Simulation summary

Task: estimate the DFT (r2SCAN) result for ZrNb3Al2C2 in P3m1 (at 1.5 GPa).
Answer: (V − V_0)/V_0 -0.873 %

Q: What does DFT (PBEsol) give for HfW3Mo2N6 in P-3m1 (at p = 4 GPa)?
A: The (V − V_0)/V_0 is -1.055 %.

Q: What does DFT-LDA give for BaTiV2O8 in I-4m2 (at p = 1.5 GPa)?
A: The (V − V_0)/V_0 is -1.156 %.

Task: estimate the DFT (PBEsol) result for Hf2Zr3O10 in R-3m (at p = 2 GPa).
Answer: (V − V_0)/V_0 -0.744 %